DFT results

Calculations on Sn substituting for Al in AlTi3C (R-3m) (1 of 7 replaced) with DFT-LDA yield a density of states within about 0.4 eV of the Fermi energy of 0.744 states/eV per atom.

Calculations on Pd6Pt2V (Fmmm) with r2SCAN+SOC yield a density of states within about 0.4 eV of the Fermi energy of 1.004 states/eV per atom.

With r2SCAN meta-GGA, we obtain for a neutral Y interstitial in Y4SbAsSe2 (P2/m) (32-atom cell) a density of states within about 0.4 eV of the Fermi energy of 0.404 states/eV per atom.

With SG4, we obtain for Ta substituting for W in WZnN2 (P6_3mc) (1 of 8 replaced) a density of states within about 0.4 eV of the Fermi energy of 0.085 states/eV per atom.

With r2SCAN meta-GGA, we obtain for Gd substituting for Nb in L12 Ru3Nb (Pm-3m) (1 of 8 replaced) a density of states within about 0.4 eV of the Fermi energy of 1.099 states/eV per atom, a spin polarisation in the vicinity of the Fermi level of 0.81 %, a total magnetic moment per cell of 6.891 μ_B and a maximum atom-resolved spin moment of 7.045 μ_B.

With revTPSS, we obtain for P substituting for Si (site 10 of 11) in Sn3Si11C2 (P3m1) (dopant: P, 9.09%) a density of states within about 0.4 eV of the Fermi energy of 0.217 states/eV per atom.

Calculations on Hf4SiN3 (P63/mmc) with WC yield a density of states within about 0.4 eV of the Fermi energy of 0.367 states/eV per atom.

With DFT (PBEsol), we obtain for TiTa2Ba3O9 (P-3m1) a density of states within about 0.4 eV of the Fermi energy of 0.236 states/eV per atom.